Simulation summary

compound  symmetry  system  theory  remark  classical energy barrier to three-dimensional migration (no ZPE) [eV]  ZPE-corrected 3D migration barrier (ZPE from r2SCAN) [eV]
gold (Au)  Fm3̄m  interstitial chlorine (Clᵢ) diffusion  PBEsol on rescaled r2SCAN geometries  not checked against measurements; the small cell strains the interstitial, raising its energy; the small cell strains the saddle, raising its energy; the barrier differs much at the rougher settings that chose the path  0.46  0.44